Calculations on Cu1 P3 Sr1 (#19) (temperature: 600, bands: hse06, carriers: holes, doping: 19) with AMSET without the carriers' screening of phonons (r2SCAN's bands fitted to HSE06's, with spin-orbit coupling) yield an AMSET-calculated hole mobility μ_h at 600 K of 28 cm²/(V s), a μ_h (AMSET, 600 K, second-best axis) of 18 cm²/(V s), a fraction of hole scattering due to polar phonons in the pure crystal at 600 K of 96 %, a polar optical phonon scattering rate of holes in the pure crystal at 600 K of 74.3 per ps, a hole drift mobility μ computed using AMSET at a carrier density of 10¹⁹ cm⁻³ and 600 K of 24 cm²/(V s) and a hole conductivity σ_p from AMSET (10¹⁹ holes/cm³, 600 K) of 38 S/cm.

With DFT-r2SCAN, we obtain for GeAs (Fm-3m) a D_calc of 6.31 g/cm³, an energy relative to competing phases of 211 meV/atom, a cohesive energy of the solid of 3.21 eV/atom and an electronic density of states at the Fermi level N(E_F) of 0.30 per eV per atom. Experimentally, GeAs (tetragonal high-pressure phase (distorted NaCl), quenched, I4mm) has a density of 6.1 g/cm³ (X-ray density).

Calculations on WBe2 (Fd-3m) with DFT-r2SCAN yield a D_calc of 10.77 g/cm³, an energy relative to competing phases of -101 meV/atom, a cohesive energy of the solid of 5.51 eV/atom and an electronic density of states at the Fermi level N(E_F) of 0.10 per eV per atom. Measurements on WBe2 (P63/mmc) find a density of 10.744 g/cm³ (X-ray density).

Calculations on Bi1 Na1 Se2 (#92) with r2SCAN+rVV10 yield a shear modulus μ of 21 GPa and an elastic modulus (E) of 51 GPa.

With DFT-r2SCAN, we obtain for Dy1 Mn2 O8 Sr3 (#38) a D_calc of 6.18 g/cm³, an energy relative to competing phases of 26 meV/atom and an electronic density of states at the Fermi level N(E_F) of 0.06 per eV per atom.

Calculations on Cu2 Si1 (#194) with DFT-r2SCAN yield a v_F (rms) of 8.36 10⁵ m/s, a ħω_p,a of 6.08 eV, a b-axis plasma energy ħω_p of 6.08 eV and a Drude plasma frequency for E ∥ c of 7.06 eV.

Calculations on the (010) surface of TiTaO4 (Cmm2) with DFT-PBEsol yield an E_vac − E_F of 4.32 eV.

With rev-vdW-DF2, we obtain for Hg3 O7 S2 (#5) a D_calc of 6.23 g/cm³ and an energy relative to competing phases of 41 meV/atom.

Calculations on SrLaMn2Sn2 (P4mm) with DFT-r2SCAN yield a volume of 27.2 Å3/atom.

With r2SCAN+rVV10, we obtain for Al(CO3)F (P-6) a volume of 12.2 Å3/atom.

Calculations on Pd2MoO4 (P2/c) with DFT-r2SCAN yield a formation enthalpy of -1.30 eV/atom.

With DFT-r2SCAN, we obtain for silver metaniobate (AgNbO3) (#12) a net spin moment of 0.00 Bohr magnetons per atom.